DFT-HSE06 run on monoclinic HfO2, substitutional chromium on the hafnium site, charge +1, spin 1/2, about C1 symmetry, nucleus: O with 1 Cr at 1.83 Å and 2 Hf at 2.10 to 2.12 Å, 1.83 Å from the atom with the most spin finished: p-orbital spin population in the atom's PAW sphere = -0.026 electrons